DFT results

We ran r²SCAN on double perovskite Ba$_{2}$DySbO$_{6}$ and found that its principal EFG component V$_{zz}$ at the Ba site is 0.00 ×10²¹ V/m², its principal EFG component V$_{zz}$ at the Dy site is 0.00 ×10²¹ V/m², its principal EFG component V$_{zz}$ at the Sb site is 0.00 ×10²¹ V/m², its principal EFG component V$_{zz}$ at the O site is 6.46 ×10²¹ V/m², its oxygen electric field gradient (EFG) asymmetry parameter is 0.00 and its magnitude of the O quadrupole coupling constant is 4.00 MHz. We ran r2SCAN+rVV10 on Br1 F1 H1 Rb1 in Cm, No. 8 and found that its principal EFG component V$_{zz}$ at the Rb site is 2.97 ×10²¹ V/m², its rubidium electric field gradient (EFG) asymmetry parameter is 0.17, its magnitude of the Rb quadrupole coupling constant is 9.58 MHz, its max. NQR freq. (Rb) is 4.81 MHz, its principal EFG component V$_{zz}$ at the H site is 2.81 ×10²¹ V/m² and its hydrogen electric field gradient (EFG) asymmetry parameter is 0.04.